Si(100)-(2×1), with one Br on each dimer atom, one impact of a neutral 15 eV Ar atom, incident along the normal, aimed at a point 0.1 Å from the middle of the widest gap between the top atoms, on a line that passes 1.90 Å from Si 1.2 Å below the top and 0.15 Å from Si 2.5 Å below the top, slab at 0 K by r2SCAN molecular dynamics (remark: one trajectory, not a mean) → max. Ar depth relative to the highest host atom (positive below, negative above) 1.15 Å, shortest distance reached between the projectile and any bromine atom 2.64 Å, shortest distance reached between the projectile and any silicon atom 1.86 Å
fluorinated m-HfO₂(-111) (18.3 F/nm²), one impact of a neutral 25 eV Ar atom, incident along the normal, aimed at a point 0.1 Å from the highest atom, which is F, on a line that passes 0.08 Å from F 1.8 Å above the top and 0.69 Å from Hf at the top, slab at 0 K by PBEsol molecular dynamics (remark: not checked against measurements; one trajectory, not a mean) → max. Ar depth relative to the highest host atom (positive below, negative above) -2.68 Å, greatest recoil energy of any of the slab's atoms 12.84 eV
bare Ru(0001), one impact of a neutral 25 eV Ar atom, incident along the normal, aimed at a point 0.1 Å from the highest Ru atom, on a line that passes 0.10 Å from Ru at the top and 1.48 Å from Ru 2.0 Å below the top, slab at 0 K by r2SCAN molecular dynamics (remark: one trajectory, not a mean) → max. Ar depth relative to the highest host atom (positive below, negative above) -1.37 Å, shortest distance reached between the projectile and any ruthenium atom 1.48 Å, highest recoil energy among the slab's ruthenium atoms 14.89 eV
(0001) plane of graphite, one impact of a neutral 30 eV Ar atom, incident along the normal, on a line that passes 0.08 Å from C at the top and 1.36 Å from C at the top, slab at 0 K by r2SCAN molecular dynamics (remark: one trajectory, not a mean) → max. Ar depth relative to the highest host atom (positive below, negative above) -0.57 Å, shortest distance reached between the projectile and any carbon atom 1.45 Å, highest recoil energy among the slab's carbon atoms 4.45 eV